Calculated properties

| compound | space group | system | theory | remark | result |
|---|---|---|---|---|---|
| CdZn4SeTe4 | Cm | Sb replacing Cd, on 1 of 5 sublattice sites | B3LYP | - | calculated electronic gap between occupied and empty levels 1.343 eV; cell spin magnetic moment 1 Bohr magnetons; largest local spin magnetic moment μ_spin 0.435 Bohr magnetons |
| FeZn2 | Cmcm | (001) surface plane, 6.3 Å thick | HSE06 hybrid DFT | - | magnetization M 0.96 μ_B/atom |
| YF3 | P-3c1 | neutral missing F atom (next to 6 F and 3 Y), 24-atom host supercell, F-rich regime | DFT-LDA | - | E_f 6.72 eV |
| MgAuZn2 | I4/mmm | (100) surface plane, 6.0 Å thick | DFT (PBEsol) | doubtful | D(E) averaged from about 0.2 eV below to about 0.2 eV above E_F 0.439 states/eV per atom |